Simulation summary

| Crystal | Symmetry | Functional | Remark | Computed energy difference ΔEg between the smallest direct and fundamental band gaps in TASK [eV] |
|---|---|---|---|---|
| MgWN2 | R3m | TASK | - | 0.77 |
| HfTa2Fe2CuInSb2 | Imm2 | TASK | - | 0.35 |
| monoclinic CaMgAl2Si2N6 | P2_1, No. 4 | TASK | - | 0.06 |
| trigonal Sn2TaF9 | P-3m1, No. 164 | TASK | - | 0.00 |
| rhombohedral DyOF | - | TASK | 4f levels left out | 0.00 |
| orthorhombic CaTiTeO6 | Pna2_1, No. 33 | TASK | - | 0.13 |
| tetragonal KBaScWO6 | P4_2/mmc, No. 131 | TASK | - | 0.00 |
| MgZnAlO2(BO3) | Pbam | TASK | - | 0.00 |
| orthorhombic ZnSiN2 | Pna21 | TASK | - | 0.27 |
| cubic TaFeRuAl | F-43m, No. 216 | TASK | - | 0.04 |
| monoclinic La2Y5Hf6N15 | Cm, No. 8 | TASK | - | 0.31 |
| orthorhombic BeAl2SiO6 | Cmcm, No. 63 | TASK | - | 0.11 |
| pyrite-type PtP2 | - | TASK | - | 0.41 |
| orthorhombic CoAlO3 | Pna2_1, No. 33 | TASK | - | 0.07 |
| Li3Ta8Ir8Al3Sn5 | R3m | TASK | - | 0.00 |
| rhombohedral Li3Ta5V3Fe3Co5Si8 | R3m, No. 160 | TASK | - | 0.00 |